DFT results

r2SCAN predicts that YNi2In5 (Immm) has a lightness (L*) of 80, a color coordinate a* of 2, a color parameter b* of -1 and a CIELAB chroma C* of 2.
r2SCAN predicts that PbO (P212121) has an electron band mass of 0.63 m_0.
r2SCAN predicts that K2Ti2O3Se2 (C2/m) has a ΔE_f of -2.35 eV atom⁻¹.
r2SCAN gives HfNb2N (P4/nmm) a shear modulus of 61.5 GPa, a Young's modulus of 168 GPa, a Poisson ratio (ν) of 0.36, a crystal density of 10.4 g/cm3, a bulk modulus under hydrostatic loading of 205 GPa and a universal elastic anisotropy (A_U) of 0.31.